Calculated properties

single Nb atom on free-standing monolayer 1H-WS₂ with one S of the top layer substituted by O, saddle-point geometry for through-sheet diffusion / r2SCAN+rVV10 / minimum Nb–W distance: 2.53 Å / deformation energy of the sheet: 8.58 eV